Simulation summary

When the (11$\bar{2}$0) face of lanthanum zinc arsenide (LaZn$_{2}$As$_{2}$) in P$\bar{3}$m1 (slab thickness = 8.5 Å) is calculated with vdW-DF2 (remark: doubtful: it includes the strain energy of another functional's geometry), the surface formation energy is 0.53 J m⁻². When intermetallic CaTi$_{2}$Ir$_{3}$(101) in P4/mmm (slab thickness = 8.7 Å) is calculated with r²SCAN, the surface formation energy is 2.24 J m⁻². We ran PET-MAD-S 1.6 (machine-learned potential) on ordered Ta$_{0.5}$Nb$_{0.5}$W$_{0.5}$Mo$_{0.5}$(110) in F$\bar{4}$3m (slab thickness = 6.8 Å) and found that its surface formation energy is 2.84 J m⁻². When the (010) face of iron antimonide (FeSb$_{2}$) in Pnnm (slab thickness = 6.4 Å) is calculated with r²SCAN+rVV10 (remark: doubtful: it includes the strain energy of another functional's geometry), the surface formation energy is 0.99 J m⁻². When GaSiO$_{3}$(10$\bar{1}$1) in P$\bar{3}$1m (slab thickness = 10.1 Å) is calculated with MS-B86bl (remark: doubtful: it includes the strain energy of another functional's geometry), the surface formation energy is 1.00 J m⁻². We ran HSE on intermetallic Ti$_{2}$MoPd(110) in Fm$\bar{3}$m (slab thickness = 6.6 Å) (remark: doubtful: it includes the strain energy of another functional's geometry) and found that its surface formation energy is 2.45 J m⁻². When the (100) face of potassium lithium fluoride (KLi$_{2}$F$_{3}$) in I4/mmm (slab thickness = 5.6 Å) is calculated with N12-SX (remark: doubtful: it includes the strain energy of another functional's geometry), the surface formation energy is 0.46 J m⁻². We ran r²SCAN+D3(BJ)-ATM on ordered Na$_{0.5}$Li$_{0.5}$TaS$_{2}$(11$\bar{2}$0) in P$\bar{3}$m1 (slab thickness = 8.3 Å) and found that its surface formation energy is 1.70 J m⁻². When β-TaNO(110) in P2$_{1}$/c (slab thickness = 3.5 Å) is calculated with LDA (remark: doubtful: it includes the strain energy of another functional's geometry), the surface formation energy is 1.77 J m⁻². When the (10-11) surface of LaY4Al2 in R-3m (13.5 Å film) is calculated with r²SCAN, the surface formation energy is 1.02 J m⁻². When the (001) face of nickel bismuth selenide (NiBiSe) in P2$_{1}$3 (slab thickness = 6.1 Å) is calculated with optB86b-vdW (remark: doubtful: it includes the strain energy of another functional's geometry), the surface formation energy is 0.69 J m⁻². We ran PET-OMat-S (machine-learned potential) on intermetallic Fe$_{3}$Sn(111) in Pm$\bar{3}$m (slab thickness = 8.6 Å) and found that its surface formation energy is 1.19 J m⁻². When intermetallic Au$_{2}$Cu(001) in I4/mmm (slab thickness = 22.9 Å) is calculated with r²SCAN+rVV10 (remark: doubtful: it includes the strain energy of another functional's geometry), the surface formation energy is 1.11 J m⁻². We ran GGA-PBEsol on intermetallic MgYNi$_{2}$Ga$_{2}$(10$\bar{1}$0) in P$\bar{3}$m1 (slab thickness = 3.6 Å) and found that its surface formation energy is 1.79 J m⁻². When intermetallic TiAuAl(110) in F$\bar{4}$3m (slab thickness = 8.5 Å) is calculated with GGA-PBEsol, the surface formation energy is 1.96 J m⁻². When the (0001) surface of 9R Li in R-3m (7.4 Å film) is calculated with r²SCAN, the surface formation energy is 0.54 J m⁻². We ran MACE-MPA-0 (machine-learned potential) on ordered Cs$_{0.75}$Na$_{0.25}$Te(010) in Immm (slab thickness = 16.1 Å) and found that its surface formation energy is 0.25 J m⁻². When intermetallic FeCoNi$_{3}$(100) in I4mm (slab thickness = 7.4 Å) is calculated with HSE (remark: doubtful: it includes the strain energy of another functional's geometry), the surface formation energy is 1.81 J m⁻². We ran HSE03 on InHBr(001) in C2/m (slab thickness = 8.9 Å) (remark: doubtful: it includes the strain energy of another functional's geometry) and found that its surface formation energy is 0.05 J m⁻². When the (010) surface of Zr2ZnAl in Amm2 (5.0 Å film) is calculated with HSE12s (remark: doubtful: it includes the strain energy of another functional's geometry), the surface formation energy is 1.83 J m⁻². When intermetallic Mn$_{5}$Ga$_{6}$(001) in Immm (slab thickness = 5.9 Å) is calculated with GGA-PBEsol, the surface formation energy is 1.60 J m⁻². We ran r²SCAN on intermetallic Cu$_{5}$Zn$_{2}$Al(100) in I4/mmm (slab thickness = 7.4 Å) and found that its surface formation energy is 1.60 J m⁻². We ran LDA on BaMgAsH(11$\bar{2}$0) in P3m1 (slab thickness = 9.0 Å) (remark: doubtful: it includes the strain energy of another functional's geometry) and found that its surface formation energy is 0.86 J m⁻². We ran LDA on ordered In$_{0.8}$Ga$_{0.2}$As(100) in I$\bar{4}$ (slab thickness = 19.0 Å) (remark: doubtful: it includes the strain energy of another functional's geometry) and found that its surface formation energy is 0.92 J m⁻².